Calculated properties

Q: What does r²SCAN (VASP) give for Cu occupying an interstitial site at an APB on the (110) plane of gallium(III) arsenide [F-43m, no. 216] (after sliding sideways from the ideal structure, charge +1) (remark: not checked against measurements)?
A: The segregation energy at the lowest-energy site in the fault (negative = bound) is -0.116 eV.

Task: estimate the r²SCAN-D4/SMD//B3LYP-D4 result for aqueous Ge–Si scission in a Ge(SiH3)(OH)2-SiH3 cluster used to model SiGe (H2O as the attacking species, ethylenediamine as the promoter) (3 further explicit waters, etchant at 1 mol/L, associative path) (remark: this method missed its lab check).
Answer: Gibbs free energy of the reactant complex relative to the separated reactants at 25 °C 4.7 kJ mol⁻¹, Gibbs free energy of the first intermediate (adduct) relative to the separated reactants at 25 °C 31.7 kJ mol⁻¹, ΔG(isolated reactants → transition state 2) for cleavage of the Ge–Si bond at 25 °C 90.9 kJ mol⁻¹, second-intermediate free energy referenced to the free reactants (bond broken, entering group bonded to the centre, 25 °C) 79.4 kJ mol⁻¹, Gibbs free energy change at 25 °C from the isolated reactants to the third transition state (transfer of hydrogen) 73.3 kJ mol⁻¹ and G_rel of the product complex (25 °C, reference: infinitely separated reactants) -13.8 kJ mol⁻¹

Task: estimate the DFT-HSE06 result for Cu incorporated on the Hf sublattice (Cu_Hf) in ordered Hf0.5Zr0.5O2 [Pc, no. 7] (polar orthorhombic phase, Hf and Zr in alternate (001) planes, charge -2, spin 1/2, about C1 symmetry, nucleus: O with 1 Hf at 2.11 Å, 2 Zr at 2.12 to 2.21 Å and 1 Cu at 2.19 Å, 2.19 Å from the atom with the most spin).
Answer: site-projected net spin of p character (PAW sphere) 0.037 electrons

Q: What does a collision-limit estimate on ωB97M-V//PBE0-D3(BJ) give for the gas-phase reaction [Zr(SH)4]2 → 2 Zr(SH)4 (remark: not checked against measurements)?
A: The log10(k∞,max/s⁻¹) at 200 °C is 4.9, the log10(k∞,max/s⁻¹) at 300 °C is 7.6 and the log10(k∞,max/s⁻¹) at 400 °C is 9.5.

Task: estimate the ωB97X-D3(BJ) result for the entrance-channel complex of the gas-phase SiHCl3 + (CH3)2NNH2 → SiCl3NHN(CH3)2 + H2 protolysis (singlet).
Answer: scissile Si–H bond distance 1.48 Å, MBO of the Si–H bond that breaks in the reaction 0.90, scissile H–N bond distance 1.02 Å, MBO of the H–N bond that breaks in the reaction 0.97, r_Si–N (bond formed during the reaction) 2.18 Å and Si-N Mayer bond order (bond formed by the reaction) 0.53

Q: What does PBE0-D3(BJ)/SMD//B3LYP-D4 give for the aqueous-phase peracetic acid oxidation of the Si-Ge bond in a SiH(GeH3)2-GeH3 cluster representing SiGe (3 further explicit waters, etchant at 1 mol/L, multistep oxidation) (remark: this method missed its lab check)?
A: The Gibbs free energy of the reactant complex relative to the separated reactants at 25 °C is 21.8 kJ mol⁻¹, the relative Gibbs free energy of TS1 (Si-O bond forming and 2 H transfers, 25 °C, separated reactants set to zero) is 92.9 kJ mol⁻¹, the ΔG(separated reactants → intermediate adduct) at 25 °C is 91.5 kJ mol⁻¹, the Gibbs energy of the second transition state relative to the separated reactants (Ge-O forms, Si-Ge breaks, O-O breaks and 2 H transfers, 25 °C) is 106.7 kJ/mol and the G_rel of the product complex (25 °C, reference: infinitely separated reactants) is -370.3 kJ mol⁻¹.

Q: What does DFT-r2SCAN give for magnesium and silicon co-doped zinc blende GaN, 8.33 at.% Mg and 8.33 at.% Si on the cation sublattice (stress-free, one quasi-random Ga40Mg4Si4N48 cell) (remark: not checked against measurements)?
A: The E − E_wz is -7.0 meV per formula unit.

Task: estimate the rev-vdW-DF2 on r²SCAN+rVV10 geometries result for the reaction B-N + HF → B-F + H-N of one molecule with one B-N bond in sp²-hybridized amorphous BN (at one 1.42 Å bond picked as typical, with the attacked B bonded to 3 N, and the leaving N to 3 B at angles of 102° and 115° to the bond) (remark: the same calculation in r2SCAN+rVV10 missed its lab check on reaction energies; the glass is a bond-switching model; the molecule splits at another bond first; the attacked bond doesn't fully break).
Answer: overall reaction energy from the free gas molecule and guest-free glass to the product (negative if downhill) -0.70 eV

Task: estimate the transition-state theory on rev-vdW-DF2//r²SCAN+rVV10 result for tetrakis(ethylmethylamido)hafnium adsorbed on a full inhibitor layer of aniline (bound by aniline → C6H6N* + ½ H2; 2.0 per nm²), less one molecule per cell, on clean W(110) surface (1.48 nm² cell, gas at 10 Pa) (remark: not checked against measurements; with estimated vibrations).
Answer: log10 θ_eq of the intact molecule at 250 °C, neglecting reactions -4.2

Task: estimate the r²SCAN+rVV10 result for the reaction Cu(OCH3)2* → Cu vacancy + Cu(OCH3)2(g) at a top Cu atom (originally bonded to 4 Cl) on CuCl2(001) (1.67 nm² cell) (remark: not checked against measurements; a lower magnetic state may exist; a state may be metastable).
Answer: etch product desorption energy 4.17 eV

Task: estimate the HSE06-D3(BJ)//r²SCAN+rVV10 result for the reaction In* + 3 F* + 3 Hhfac(g) → In vacancy + In(hfac)3(g) + 3 HF(g) at a top In atom (originally bonded to 3 O and 3 F) on fluorinated bixbyite In2O3(111), with 3.4 F per nm² (1.78 nm² cell) (remark: r2SCAN+rVV10 missed its lab check on which materials etch).
Answer: net reaction energy per atom removed 4.26 eV

Task: estimate the HSE06 on r²SCAN geometries result for an O atom (neighbours Ga at 1.87 Å (which has 4 O), Ga at 1.91 Å (4 O), Ga at 1.93 Å (4 O); 1.81 Å from the defect) at an O vacancy (charge +2; the missing O was bonded to 2 Ga and 2 Zn; nearest metals Ga at 2.2 Å, Ga at 2.4 Å, Zn at 2.5 Å, Zn at 2.7 Å and Ga at 3.0 Å) in non-crystalline Ga-Zn oxide of metal composition Ga:Zn = 5:1 (remark: such values missed their lab check; a learned potential made the glass; includes a lasting rearrangement of the glass).
Answer: C_Q (e²qQ/h) of ¹⁷O 4.27 MHz and asymmetry η_Q of the quadrupole coupling tensor 0.74

Task: estimate the DFT-PBEsol result for LuRhGe [Pnma] (r2SCAN structure, axes b < a < c).
Answer: average carrier speed at the Fermi level 4.16 ×10⁵ m/s

Task: estimate the r²SCAN ΔSCF on r²SCAN+rVV10 geometries result for a C atom (bonded to H and 2 C, and to 2 Ru of the surface) of intact adsorbed (benzene)(1,3-cyclohexadiene)ruthenium on clean Ru(0001) surface (coverage 0.99 per nm²) (remark: not checked against measurements; partly dissociated, with a bond stretched by over 18%; at best metastable, as a reacted form is lower).
Answer: core-level C 1s binding-energy shift (relative to C bonded to H, 2 C and Ru in gaseous Ru(C6H6)(chd), 1.41, 1.42 and 2.24 Å from its heavy neighbours, after adding the adsorbate-free surface's work function) -0.58 eV, initial-state part of the C 1s shift (relative to C bonded to H, 2 C and Ru in gaseous Ru(C6H6)(chd), 1.41, 1.42 and 2.24 Å from its heavy neighbours, after adding the adsorbate-free surface's work function) 2.03 eV and final-state (screening) part of the C 1s shift (relative to C bonded to H, 2 C and Ru in gaseous Ru(C6H6)(chd), 1.41, 1.42 and 2.24 Å from its heavy neighbours, after adding the adsorbate-free surface's work function) -2.61 eV

Task: estimate the HSE06 on r²SCAN geometries result for an O atom (bonded to 1 In and 2 Ga; 1.65 Å from the defect) at interstitial H (charge -1; as a hydroxyl; nearest metals Ga at 2.4 Å, In at 2.4 Å, In at 2.7 Å, Ga at 2.9 Å and In at 2.9 Å) in amorphous InGaZnO_x (In/Ga/Zn molar ratio 5/1/3) (remark: such values missed their lab check; a learned potential made the glass; the structure isn't a minimum in HSE06; metals trap two of the electrons, and in HSE06 such forms are almost never as stable as charge +1; includes a lasting rearrangement of the glass).
Answer: C_Q (e²qQ/h) of ¹⁷O 5.09 MHz

Task: estimate the rev-vdW-DF2 result for Mo(CH3NCH2) on Si-terminated Mo3Si(110).
Answer: shortest Mo-Mo bond length at the adsorbate/surface interface 2.37 Å, nearest surface Si distance from adsorbate Mo 2.60 Å, nearest surface Si distance from adsorbate N 1.87 Å, adsorbate Mo–C bond length 2.19 Å, d_max(C-H) within the adsorbate 1.10 Å and adsorbate Mo–N bond length 2.17 Å

Q: What does r²SCAN+rVV10 give for bare α-MoO3(010) (remark: a thin slab's edges, which may be those of its other face)?
A: The valence band maximum relative to vacuum is -8.90 eV and the E_C relative to E_vac is -6.58 eV.

Q: What does harmonic transition-state theory on rev-vdW-DF2 give for the reaction Si2H6* + Cl* → SiH3SiH2* + HCl* on Si-terminated Mo5Si3(110) (remark: this method missed its lab check on barriers; only an estimate, as no saddle converged; a reactant or product has no intact minimum)?
A: The lg(k_rev/s⁻¹) at 300 °C, site-normalised, unit coverages is 7.1.

Q: What does PBEsol (partly with r²SCAN force constants) + T-matrix and Boltzmann transport give for C on Zr's site in monoclinic ZrO2 [P21/c] (neutral, C relaxed off the site, like an interstitial beside a vacancy, 1e20 defects/cm³, averaged over directions) (remark: the same calculation in r2SCAN missed its lab check; the host's anharmonic force constants fit less well than usual)?
A: The κ_L (300 K, defect mass perturbation only) is 10.3 W m⁻¹ K⁻¹ and the lattice thermal conductivity at 300 K with defect scattering from force-constant changes only is 7.79 W m⁻¹ K⁻¹.

Q: What does PBE0-D3(BJ) give for the gas-phase reaction In(dmp)3 → In(dmp)2 + dmp (dmp: 3-dimethylaminopropyl) (remark: not checked against measurements)?
A: The bond dissociation enthalpy at 298 K is 256.9 kJ mol⁻¹ and the entropy change of the reaction at 298 K and 1 bar is 237 J/(mol K).

Task: estimate the ωB97M-V//ωB97X-D3(BJ) result for the reaction of MoF5 with HI to form MoF4I and HF in the gas phase (remark: this method missed its lab check on activation energies).
Answer: activation enthalpy at 298 K relative to the separated reactants on the doublet surface 15.2 kJ mol⁻¹

Q: What does r²SCAN+rVV10 give for the reaction O(surface) + 1/2 S2(g) → S(surface) + 1/2 O2(g) on initially bare anatase TiO2(101), after replacing 5.2 O per nm² by S (1.16 nm² cell) (remark: not checked against measurements)?
A: The average reaction energy from zero to this coverage is 1.89 eV.

Q: What does ωB97X-D3(BJ) give for gaseous Pt(C2H4)(CO)3⁺ (doublet, cation of: tricarbonyl(ethylene)platinum)?
A: The lowest Hirshfeld ligand spin population ρ_s(CO) is 0.10 and the highest Hirshfeld spin density on any one CO ligand is 0.13.

Task: estimate the r²SCAN+rVV10 result for the reaction AlMe2(OiPr) → AlMe(OiPr)* + Me* (AlMe2(OiPr) = isopropoxodimethylaluminium) on Cu2O(100) with a bridging OH density of 5.6 nm⁻², as a model of the native oxide on Cu (1.43 nm² cell).
Answer: atoms-in-molecules (AIM) charge of the reacting Cu atom at the transition state 0.43 e, atoms-in-molecules (AIM) charge of the reacting O atom at the transition state -1.45 e, atoms-in-molecules (AIM) charge of the reacting Al atom at the transition state 2.49 e and atoms-in-molecules (AIM) charge of the reacting C atom at the transition state -0.35 e